Calculated properties

SnAu3Sr2Ge4 (P-4m2)
functional: r2SCAN
Ge 4s orbital occupancy per atom: 1.6
Ge 4s-band center vs. E_F (occupied states): -8.51 eV
Ge 4p orbital occupancy per atom: 3.1
Ge 4p-band center vs. E_F (occupied states): -3.31 eV

PdMgBa (Cmcm)
functional: r²SCAN+rVV10
reflectance at 450 nm: 49 %
reflectance at 550 nm: 47 %
reflectance at 633 nm: 57 %
reflectance at 650 nm: 58 %

Ta3Si2 (P4/mbm)
functional: r2SCAN
G-modulus: 130 GPa
Young's modulus: 327 GPa
negative ratio of transverse to axial strain: 0.26
ρ_calc: 12.7 g/cm3
bulk modulus under hydrostatic loading: 224 GPa
Ranganathan–Ostoja-Starzewski anisotropy index: 0.12

Ba2IClF2 (P4mm)
functional: HSE06
computed min. direct gap: 5.61 eV
computed E_gap with SO coupling: 5.27 eV
computed minimum direct band gap with spin-orbit coupling: 5.27 eV